Computed values

Compound	Symmetry	Case	Method	Result
orthorhombic YWO₄	Cmmm	(010) surface, 10.3 Å thick	MACE-MPA-0 (machine-learned potential)	γ_surf 0.67 J/m²
trigonal Nb₂CSe₂	P3̄m1	2D sheet, number of layers: 2	DFT-r2SCAN	electron work function 5.22 eV